First-principles data

B3LYP-D4/C-PCM with 12 explicit outer waters predicts that [Ca(HSO4)(H2O)7]⁺(aq) (square antiprismatic, singlet, ligand bound by 1 sulfuryl O, protonated at sulfuryl O; ligand, in any protonation state: sulfate) has an average bond length between Ca and the ligand's sulfuryl O atoms of 2.523 Å, a Ca–water bond distance (avg.) of 2.510 Å, a total number of HBs donated to the outer solvating waters of 13 and a hydrogen-bond number NHB (donor: outer waters, acceptor: solute) of 6.